DFT results

HfZrTiN3 (P3m1)
functional: r²SCAN
heat of formation: -1.96 eV per atom

CN$_{3}$Nb$_{2}$V$_{2}$ (Imm2)
functional: r²SCAN
heat of formation: -1.03 eV per atom